First-principles data

- ZnZr₄Sc (space group #123): DFT (r2SCAN) L* value 79, color coordinate a* 1, b* 4, C*_ab 4
- HfMg₄Y₅ (space group #123): DFT (r2SCAN) DOS(E_F) 0.83 per eV per atom
- Be₂PN₃ (space group #36): DFT (r2SCAN) stiffness matrix element C44 180 GPa, stiffness matrix element C55 165 GPa, stiffness matrix element C66 189 GPa
- Cu₂TlCs₂Br₇ (space group #139): r2SCAN+rVV10 distance between the nearest copper and bromine atoms 2.52 Å, distance between the nearest thallium and bromine atoms 3.51 Å, distance between the nearest cesium and bromine atoms 3.61 Å